First-principles data

compound; space group; case; theory; result; measured
Cr2GeC MAX phase; -; -; r²SCAN; "theoretical density 6.57 g/cm³; energy relative to the most stable decomposition products -10 meV atom⁻¹; cohesive energy (E_coh) 4.66 eV per atom; DOS(EF) 0.71 per eV per atom"; density = 6.86 g/cm³ (H-phase, x-ray density)
CsTl4F5; I-4, #82; -; GGA-PBE; "theoretical density 6.77 g/cm³; energy relative to the most stable decomposition products 14 meV atom⁻¹; cohesive energy (E_coh) 3.35 eV per atom"; -
ZnBeF4; I41/a, #88; -; r2SCAN+rVV10; "theoretical density 4.51 g/cm³; energy relative to the most stable decomposition products 58 meV atom⁻¹; cohesive energy (E_coh) 4.53 eV per atom"; -
La2TeI2; R-3m, #166; -; r2SCAN+rVV10; "theoretical density 5.73 g/cm³; cohesive energy (E_coh) 4.48 eV per atom; DOS(EF) 0.22 per eV per atom"; -
SrB2O4; P21/c, #14; -; r²SCAN; "theoretical density 4.08 g/cm³; energy relative to the most stable decomposition products -13 meV atom⁻¹; cohesive energy (E_coh) 6.57 eV per atom"; -
PdVTe; I-4m2; -; r²SCAN; "theoretical density 7.45 g/cm³; energy relative to the most stable decomposition products 330 meV atom⁻¹; cohesive energy (E_coh) 3.84 eV per atom; DOS(EF) 0.49 per eV per atom"; -
MgNiPb2; Cmcm, #63; -; r²SCAN; "theoretical density 9.30 g/cm³; cohesive energy (E_coh) 2.94 eV per atom; DOS(EF) 0.42 per eV per atom"; -
AgCl3; P-3m1; -; GGA-PBE; "theoretical density 2.60 g/cm³; energy relative to the most stable decomposition products 44 meV atom⁻¹; cohesive energy (E_coh) 1.95 eV per atom"; -
LiMn3O3F; Amm2, #38; -; r2SCAN+U; theoretical density 3.86 g/cm³; -
NbBeB; P-6m2; -; r²SCAN; "theoretical density 6.20 g/cm³; cohesive energy (E_coh) 6.19 eV per atom; DOS(EF) 0.08 per eV per atom"; -
Sr2FeP2; Ibam, #72; -; r²SCAN; "theoretical density 3.96 g/cm³; cohesive energy (E_coh) 4.00 eV per atom"; -
LaAgSn; P63mc; -; r²SCAN; "theoretical density 7.55 g/cm³; energy relative to the most stable decomposition products -65 meV atom⁻¹; cohesive energy (E_coh) 4.08 eV per atom; DOS(EF) 0.08 per eV per atom"; -
CuMoF6; P-1; -; r2SCAN+U; "theoretical density 4.41 g/cm³; energy relative to the most stable decomposition products -25 meV atom⁻¹"; -
TiCoB4; Cmmm, #65; -; GGA-PBE; "theoretical density 5.11 g/cm³; energy relative to the most stable decomposition products 128 meV atom⁻¹; cohesive energy (E_coh) 6.42 eV per atom; DOS(EF) 0.46 per eV per atom"; -
TaBeB2; Pnma, #62; -; r²SCAN; "theoretical density 9.90 g/cm³; cohesive energy (E_coh) 6.56 eV per atom; DOS(EF) 0.19 per eV per atom"; -
ordered Cs0.75Li0.25Pb; Cmcm, #63; -; GGA-PBE; "theoretical density 5.54 g/cm³; energy relative to the most stable decomposition products 72 meV atom⁻¹; cohesive energy (E_coh) 2.14 eV per atom"; -
MgZrGe; P4/nmm, #129; -; r²SCAN; "theoretical density 5.45 g/cm³; energy relative to the most stable decomposition products 69 meV atom⁻¹; cohesive energy (E_coh) 4.31 eV per atom; DOS(EF) 0.36 per eV per atom"; -
K3CdTl5; Cmcm, #63; -; r2SCAN+rVV10; "theoretical density 6.52 g/cm³; energy relative to the most stable decomposition products 24 meV atom⁻¹; cohesive energy (E_coh) 1.90 eV per atom; DOS(EF) 0.24 per eV per atom"; -
CsFeScTe3; Cmcm, #63; -; r2SCAN+rVV10; "theoretical density 5.16 g/cm³; cohesive energy (E_coh) 3.92 eV per atom; DOS(EF) 0.141 per eV per atom"; -
CuFe2TiS4; P-42c, #112; -; r²SCAN; "theoretical density 3.60 g/cm³; energy relative to the most stable decomposition products 91 meV atom⁻¹; cohesive energy (E_coh) 4.49 eV per atom; DOS(EF) 0.74 per eV per atom"; -
PbCdSe2; P63mc, #186; NM calculation; r2SCAN+rVV10; "theoretical density 6.76 g/cm³; cohesive energy (E_coh) 3.11 eV per atom"; -
LiLu4RhSi4; P21/m, #11; -; r²SCAN; "theoretical density 8.21 g/cm³; energy relative to the most stable decomposition products 33 meV atom⁻¹; cohesive energy (E_coh) 5.14 eV per atom; DOS(EF) 0.39 per eV per atom"; -
NiIr; P4/mmm; -; r²SCAN; "theoretical density 16.80 g/cm³; cohesive energy (E_coh) 5.83 eV per atom"; -
YMn6Sn6; P6/mmm, #191; -; r²SCAN; "theoretical density 7.35 g/cm³; energy relative to the most stable decomposition products 4 meV atom⁻¹; cohesive energy (E_coh) 3.50 eV per atom; DOS(EF) 0.63 per eV per atom"; -